We ran HSE06 on r2SCAN geometries on a Ga atom (bonded to 4 O; to 5 O without the defect; 2.42 Å from the defect) at an O vacancy (charge 0; the missing O was bonded to 1 In and 2 Ga; nearest metals Ga at 1.6 Å, In at 1.7 Å, Ga at 2.4 Å, Zn at 2.6 Å and In at 3.4 Å) in amorphous phase of In-Ga-Zn-O with 3:1:1 cation stoichiometry (remark: such values missed their lab check; a learned potential made the glass) and found that its ⁷¹Ga quadrupolar coupling constant C_Q is -12.3 MHz.
We ran r2SCAN + one-dimensional multiphonon theory with HSE06 coupling on Co replacing Ga (CoGa) in ZnGaInO4 [P2/m, monoclinic] (ordered cations, spin moment of 4 μB in the 0 charge state and 3 μB in the -1 charge state) (remark: other routes probably dominate; such values missed their lab check badly, and real capture can be far faster) and found that its σ_n (direct multiphonon, 300 K, q = 0) is 3.6e-20 cm².
When a surface Si atom (bonded to Si and 3 Ti, and to C of the adsorbate; 0.1 Å above the adsorbate-free surface's top heavy atom) beside intact adsorbed CO on clean C54 TiSi2(001) surface (coverage 0.64 × 10¹⁴ cm⁻²) is calculated with r2SCAN ΔSCF on r2SCAN+rVV10 geometries (remark: its lab check passed, but had no case like this; the thin slab distorts; the surface is metastable, as it has a lower form), the Fermi-referenced Si 2p3/2 XPS binding energy calibrated to a single measured peak is 99.25 eV, the Si 2p3/2 BE shift from the substrate signal is 0.27 eV, the initial-state contribution to the Si 2p3/2 core-level shift relative to the substrate peak is 0.27 eV and the final-state relaxation term in BE(Si 2p3/2) − BE(substrate Si 2p3/2) is 0.00 eV.
We ran HISS on Y replacing Si (YSi) in alpha-quartz SiO2 [P3221, trigonal] (N↑ − N↓ equivalent to 1 μB at q = 0 and 0 μB at q = -1) (remark: it has rearranged away from the named sites; one vibration describes it poorly; the carrier changes its orbital on the way; such barriers missed their lab check, and real ones can be far lower) and found that its Marcus activation energy for electron capture by the defect in charge state 0 is 2.18 eV and its nonradiative hole capture barrier in the Marcus approximation, charge state -1 before capture is 0.00 eV.
We ran DD-r2SCAN on Mg replacing Hf complexed with F replacing O (MgHf–FO) in ZrHfO4 [Pc, monoclinic] (alloy with ordered site occupancies, energetically preferred defect structure taken separately for each charge) (remark: not checked against measurements) and found that its lowest eigenvalue of the elastic dipole tensor in charge state -1, with the Fermi level at the VBM (positive for lattice expansion) is -1.7 eV, its elastic dipole tensor, middle principal component, q = -1, E_F at VBM, positive if the defect expands the lattice is 1.2 eV and its largest eigenvalue of the defect force-dipole tensor at charge -1, with the Fermi level at the valence band edge (positive when the defect expands the lattice) is 3.4 eV.
We ran r2SCAN+rVV10 on the reaction O-H* + O-Hf(NMe2)3* → (O)2Hf(NMe2)2* + HNMe2 (later ligand exchange; following O-H* + Hf(NMe2)4 → O-Hf(NMe2)3* + HNMe2; the grafted Hf is bonded to one O and one OH of the surface) on amorphous HfO2 with 6.7 OH per nm² (1.19 nm² cell) (remark: this method missed its lab check on barriers; one patch of a glass that a learned potential made) and found that its E_act is 0.00 eV, its E_b,rev referenced to the adsorbed products is 0.80 eV and its overall energy barrier including desorption (largest rise from any state to a later one) is 0.68 eV.
We ran r2SCAN on an O atom (bonded to 1 In and 3 Zn; 2.63 Å from the defect) at an O vacancy holding one H (charge -1; as H on metal; the missing O was bonded to 2 In and 2 Zn; nearest metals Zn at 1.6 Å, In at 1.9 Å, Zn at 2.3 Å, In at 2.8 Å and Zn at 3.5 Å) in amorphous phase of In-Ga-Zn-O with 1:1:2 cation stoichiometry (remark: not checked against measurements; a learned potential made the glass; metals trap two of the electrons, and in HSE06 such forms are almost never as stable as charge +1; without the cell's charged background, about 0.2 eV higher per unit of positive charge; with the core hole its sign may differ) and found that its initial-state chemical shift of the O 1s binding energy from its mean in the defect-free film is 0.06 eV and its initial-state contribution to the O 1s binding energy shift, referenced to the same atom with no defect present is 0.04 eV.
We ran B2GP-PLYP-D3(BJ)//ωB97X-D3(BJ) on gaseous Mo(CO)3(CNMe) (name: tricarbonyl(methyl isocyanide)molybdenum) and found that its vertical ionisation energy (VIE) is 7.59 eV.
We ran ωB97M-V without VV10//ωB97X-D3(BJ) on gaseous IrO2H2 (name: dihydridodioxoiridium) and found that its dipole moment is 1.92 D.
When the gas-phase reaction AlCl3(NMe3) → AlCl3 + NMe3 is calculated with PBE0-D3(BJ) (remark: this method missed its lab check), the bond dissociation enthalpy at 298 K is 181.2 kJ/mol and the entropy of reaction, ΔS_rxn (T = 298 K, P = 1 bar) is 174 J/(mol K).
When an O atom (bonded to 2 In and 1 Ga; 3.24 Å from the defect) at an O vacancy holding one H (charge +1; as H on metal; the missing O was bonded to 2 In and 1 Ga; nearest metals Ga at 1.7 Å, In at 2.1 Å, In at 3.3 Å, In at 3.5 Å and Ga at 3.6 Å) in amorphous phase of In-Ga-Zn-O with 2:3:1 cation stoichiometry is calculated with LAK on r2SCAN geometries (remark: such values missed their lab check; a learned potential made the glass), the ¹⁷O quadrupolar coupling constant C_Q is 3.94 MHz.
When a Ga dangling bond back-bonded to three N atoms near the interface of SiO2 on the polar faces of Al0.25Ga0.75N (0.6 Å into the Al0.25Ga0.75N from interface 1, the metal face, (0001), of Al0.25Ga0.75N against SiO2, total charge 0, reaction: among the atoms of Ga• + HF, a step that breaks O-H and forms O-H) is calculated with LC-ωPBE + transition-state theory with a kT/h prefactor (remark: one path at one site in one model; a more direct path may be much lower; not checked against measurements), the log10 of the ZPE-corrected reverse rate constant in s⁻¹ at 125 °C is 3.8 and the log10 of the ZPE-corrected reverse rate constant in s⁻¹ at 400 °C is 7.7.
When an O atom (bonded to 3 In; 2.55 Å from the defect) at an O vacancy holding one H (charge -1; as H on metal; the missing O was bonded to 4 In; nearest metals Ga at 1.6 Å, In at 2.2 Å, In at 2.3 Å, In at 2.6 Å and In at 3.7 Å) in amorphous InGaO_x (In/Ga = 3/1) is calculated with HSE06 on r2SCAN geometries (remark: such values missed their lab check; a learned potential made the glass; it may ionize in a larger cell; metals trap two of the electrons, and in HSE06 such forms are almost never as stable as charge +1), the ¹⁷O quadrupolar coupling constant C_Q is 5.11 MHz.
When the aqueous cleavage of the Si-O bond of Si(OH)3-OB(OH)3⁻ (a cluster model of borosilicate glass) by F⁻ (3 extra explicit H2O, [etchant] = 1 M, associative alternative to the lowest pathway found) is calculated with ωB97M-V/C-PCM//B3LYP-D4 (remark: this method missed its lab check; continuum solvation is poor at so high a charge), the free energy of activation ΔG_act (25 °C, max. rise from reactants or any prior minimum) is 75.3 kJ/mol.
When free-standing hexagonal BN monolayer with one N atom replaced by Co is calculated with r2SCAN+rVV10 (remark: such values missed their lab check), the (+1/0) thermodynamic transition level above the valence band edge is 0.50 eV, the Fermi-level position of the +1/0 charge-state transition, with the vacuum level as zero is -5.54 eV, the (0/−1) thermodynamic transition level above the valence band edge is 4.26 eV and the Fermi-level position of the 0/-1 charge-state transition, with the vacuum level as zero is -1.79 eV.
When NiSi2 [Fm-3m] (0.2 at.% excess Si) is calculated with r2SCAN + transition-state theory with r2SCAN vibrations (remark: this method missed its lab check on diffusion in compounds; which defect holds an off-stoichiometry is unsure; leaves out a mechanism that could be faster), the Arrhenius activation energy of the Ni net-transport diffusion coefficient (not the tracer one) at 300 °C is 2.30 eV, the log₁₀ of the Ni diffusivity for net mass transport (not the tracer diffusivity) in cm²/s at 100 °C is -33.3, the log₁₀ of the Ni diffusivity for net mass transport (not the tracer diffusivity) in cm²/s at 300 °C is -22.4, the log₁₀ of the Ni diffusivity for net mass transport (not the tracer diffusivity) in cm²/s at 400 °C is -19.4, the Arrhenius prefactor of the net-transport (non-tracer) diffusivity of Ni is 0.006 cm²/s and the ΔV* for Ni diffusion (net transport, not tracer) is 0.41 atomic volumes.
When [Ag(CN)4]3− in water (tetrahedral, singlet, ligand bound by 4 C; ligand, in any protonation state: cyanide) is calculated with B3LYP-D4/C-PCM with no outer waters, the highest harmonic vibrational frequency is 2191 cm^-1.
We ran PBEsol on the band of the umbrella of CH3 bonded to Si (3 modes per cell) at the reacting site after the step SiMe3Cl → SiMe3* + Cl* on clean silicon (100) surface with p(2×2) dimer buckling (cell area 1.2 nm²) (remark: not checked against measurements; the product may have lower forms; rough, from few k-points) and found that its integrated IR absorption intensity per cell, summed over both in-plane polarisations is 78 km/mol.
When gaseous SeBr2⁻ (doublet, anion of: selenium dibromide) is calculated with ωB97X-D3(BJ), the harmonic vibrational frequency of mode 1 of 3 (ascending order) is 57 cm^-1, the harmonic vibrational frequency of mode 2 of 3 (ascending order) is 158 cm^-1 and the harmonic vibrational frequency of mode 3 of 3 (ascending order) is 186 cm^-1.
When an O atom (bonded to 2 In, 1 Ga and 1 Zn at 1.83 to 2.42 Å) in amorphous In-Ga-Zn oxide (In:Ga:Zn = 2:2:1) (defect-free, quenched sample 5) is calculated with r2SCAN (remark: such values missed their lab check; a learned potential made the glass), the ¹⁷O quadrupolar coupling constant C_Q is 2.88 MHz and the electric field gradient asymmetry parameter is 0.27.
When the gas-phase DEA channel Au(CO) + e⁻ → Au⁻ + CO is calculated with B2GP-PLYP-D3(BJ)//ωB97X-D3(BJ) (remark: not checked against measurements), the thermodynamic threshold energy at 0 K is -1.51 eV.
We ran PBEsol ΔSCF on r2SCAN+rVV10 geometries on a C atom (in C4H12HfO4; bonded to 3 H and O; C-O 1.39 Å; one of 3 alike) of reacted Hf(OMe)4 (turned into C4H12FHfO4 (with F from the slab, on Si)) on β-Si3N4(0001) with 6.0 F and 6.0 NH per nm² (coverage 0.67 × 10¹⁴ cm⁻²) (remark: not checked against measurements; other products may be lower) and found that its C 1s binding energy shift relative to C bonded to 3 H and O in gas-phase Hf(OMe)4 is -0.63 eV.
When H2O2 + SnH3(GeH3) → H2O + SnH3(OGeH3) (in water) (1 M undissociated species in pure water, implicit solvent only) is calculated with r2SCAN-D4/SMD//B3LYP-D4 (remark: checked against only a few measurements), the G(products) − G(reactants) at 25 °C is -325.9 kJ/mol.
We ran ωB97M-V//PBE0-D3(BJ) on the gas-phase reaction Ti(nBu)(NMe2)3 → Ti(NMe2)3 + nBu and found that its bond dissociation enthalpy at 298 K is 249.1 kJ/mol, its Gibbs free energy of reaction at 298 K and 1 bar is 188 kJ/mol, its Gibbs free energy of reaction at 500 K and 1 bar is 146 kJ/mol and its Gibbs free energy of reaction at 700 K and 1 bar is 105 kJ/mol.